Calculated properties

crystal & space group & system & method & remark & ¹³C hyperfine tensor eigenvalue with the smallest absolute value [MHz] & middle principal component of the carbon-13 HFC tensor (ordered by magnitude) [MHz] & principal ¹³C hyperfine coupling constant of largest magnitude [MHz] & core-polarization contribution to the ¹³C isotropic hyperfine coupling constant [MHz] \\
\hline
C & Fd$\bar{3}$m & $\mathrm{F_{C}}$, charge -1, spin 1, about C3v symmetry, nucleus: C with 4 C at 1.54 to 1.55 Å, 2.51 Å from the atom with the most spin, mean of 3 alike & HSE & - & 5.63 & 7.79 & 7.83 & -0.95 \\
4H-SiC & P63mc & interstitial O, 4H polytype, charge -1, spin 1/2, about Cs symmetry, nucleus: C with 4 Si at 1.88 to 1.89 Å, 4.47 Å from the atom with the most spin, mean of 2 alike & HSE & this charge is never the stable one; probably depends on the cell's size & 23.9 & 23.9 & 27.1 & -0.44 \\